Relaxed structures from a DFT study of one impact of a neutral 50 eV Ar atom on Si(111), with one H on each top Si atom, after 7.8 exchanges per nm² of H for F; incident along the normal, on a line that passes 1.72 Å from F 1.6 Å above the top and 1.72 Å from Si at the top

They can include metastable forms, forms that only their symmetry keeps from distorting, and reference structures, such as a clean host or a free molecule. Many lattices were held, and may come from another functional. Learned potentials proposed many of the starting structures, and made any amorphous part.

A slab after an impact (1 Ar, 9 F, 9 H and 72 Si atoms), relaxed in r2SCAN with the first 27 atoms held:
91
Lattice="-5.7655 9.9861 0 -5.7655 -9.9861 0 0 0 27.3" pbc="T T F"
H -5.766 -5.548 2
H -7.687 -2.219 2
H -3.844 -2.219 2
H -9.609 1.11 2
H -5.766 1.11 2
H -1.922 1.11 2
H -7.687 4.438 2
H -3.844 4.438 2
H -5.766 7.767 2
Si -5.766 -5.548 3.496
Si -7.687 -2.219 3.496
Si -3.844 -2.219 3.496
Si -9.609 1.11 3.496
Si -5.766 1.11 3.496
Si -1.922 1.11 3.496
Si -7.687 4.438 3.496
Si -3.844 4.438 3.496
Si -5.766 7.767 3.496
Si -3.844 -6.657 4.28
Si -5.766 -3.329 4.28
Si -1.922 -3.329 4.28
Si -7.687 0 4.28
Si -3.844 0 4.28
Si 0 0 4.28
Si -5.766 3.329 4.28
Si -1.922 3.329 4.28
Si -3.844 6.657 4.28
Si -3.517 -2.463 6.065
Si -9.589 -3.311 6.65
Si -11.502 0.034 6.641
Si -7.731 0.009 6.582
Si -5.717 3.292 6.622
Si -3.843 -6.654 6.674
Si -5.731 -3.37 6.683
Si -3.816 -0.048 6.656
Si -1.985 3.309 6.689
Si -7.245 6.478 6.65
Si -5.83 -1.1 7.377
Si -7.67 2.214 7.378
Si -5.825 -7.737 7.467
Si -7.702 -4.45 7.534
Si -1.775 -1.221 7.492
Si -9.624 -1.1 7.498
Si -3.902 2.134 7.544
Si -3.596 -4.467 7.552
Si -5.437 5.325 7.771
Si -3.648 4.685 9.407
Si -6.189 -0.295 9.548
Si -7.685 1.561 9.618
Si -6.176 -7.844 9.797
Si -7.114 -4.077 9.819
Si -2.969 -4.03 9.833
Si -1.866 -1.747 9.82
Si -4.363 1.382 9.792
Si -9.649 -0.977 9.894
Si -5.012 -5.099 10.375
Si -2.189 0.584 10.525
Si -9.829 1.266 10.58
Si -7.739 -6.254 10.715
Si -7.587 -1.899 10.651
Si -5.578 7.833 10.945
Si -6.107 2.505 11.012
Si -7.01 4.719 11.076
Si -4.858 5.648 11.152
Ar -4.383 -1.791 11.943
Si -5.555 -5.27 12.676
Si -2.009 1.299 12.809
Si -9.618 1.421 12.929
Si -7.754 -1.877 13.014
Si -7.734 -6.315 13.162
Si -5.837 1.61 13.221
Si -3.977 4.961 13.242
Si -7.678 4.887 13.343
Si -5.819 8.225 13.266
Si -5.824 -9.485 13.805
Si -3.827 -6.371 13.786
Si -6.313 -3.487 13.841
Si -7.716 0.345 13.811
Si -9.658 -2.844 14.041
Si -3.829 0.567 14.061
Si -1.908 -2.881 14.187
Si -5.781 3.767 14.206
F -7.5 -6.432 14.792
F -5.872 -9.233 15.391
F -4.06 -6.476 15.374
F -6.247 -3.562 15.427
F -7.826 0.269 15.414
F -9.409 -2.643 15.615
F -3.74 1.063 15.588
F -5.696 3.721 15.804
F -7.436 7.007 15.778
